Simulation summary

We ran DFT-HSE06 on the ruthenium palladium silicide Ru<sub>4</sub>PdSi<sub>5</sub> in P4/mmm, #123 and found that its energy of formation is -0.71 eV/atom. When lanthanum sulfide iodide in R-3m, #166 is calculated with rev-vdW-DF2, the energy of formation is -2.17 eV/atom.